Computed values

crystal, space group, case, theory, calculated VBM–CBM gap [eV], experiment
Fr2WOCl5, I4mm, at 4 GPa, HSE06, 0.00, -
GeTe2, Fdd2, -3% biaxial strain in the (001) plane, DD-r2SCANH, 1.34, "GeTe2 (phase not stated): optical gap = 0.81 eV (film, annealed at 160 °C, partly crystallised, Tauc plot)"